Calculated properties

We ran RPBE on r2SCAN geometries on one impact of a neutral 5 eV Ar atom on graphite(0001) (incident at 60° from the normal, on a line that passes 1.79 Å from C at the top and 1.37 Å from C at the top, slab at 0 K, at the moment of the greatest force on the projectile) (remark: not checked against measurements; one trajectory, not a mean) and found that its potential energy (relative to the slab at rest and the projectile far away) is 1.16 eV. We ran PBEsol on r2SCAN geometries on one impact of a neutral 4 eV Xe atom on bare (111) face of Pt (incident at 45° from the normal, on a line that passes 1.17 Å from Pt at the top and 1.94 Å from Pt at the top, slab at 0 K, at the moment of the greatest force on the projectile) (remark: not checked against measurements; one trajectory, not a mean) and found that its potential energy (relative to the slab at rest and the projectile far away) is 1.32 eV. When one impact of a neutral 35 eV Ar atom on dimerized Si(100) (2×1) with a single Cl chemisorbed on every dimer atom (incident along the normal, aimed at a point 0.1 Å from the highest atom, which is Cl, on a line that passes 0.10 Å from Cl 1.9 Å above the top and 0.67 Å from Si at the top, slab at 0 K, at the moment of the greatest force on the projectile) is calculated with r2SCAN+rVV10 on r2SCAN geometries (remark: not checked against measurements; one trajectory, not a mean), the potential energy (relative to the slab at rest and the projectile far away) is 18.69 eV. When one impact of a neutral 8 eV He atom on bare W(100) (incident along the normal, on a line that passes 1.86 Å from W at the top and 1.91 Å from W at the top, slab at 0 K, at the moment of the greatest force on the projectile) is calculated with r2SCAN+rVV10 on r2SCAN geometries (remark: not checked against measurements; one trajectory, not a mean), the potential energy (relative to the slab at rest and the projectile far away) is 6.52 eV. When one impact of a neutral 25 eV H atom on bare (-111)-oriented monoclinic HfO2 surface (incident along the normal, on a line that passes 0.80 Å from O 1.2 Å below the top and 1.59 Å from Hf 1.2 Å below the top, slab at 0 K, at the moment of the greatest force on the projectile) is calculated with r²SCAN (remark: not checked against measurements; one trajectory, not a mean), the potential energy (relative to the slab at rest and the projectile far away) is 8.74 eV.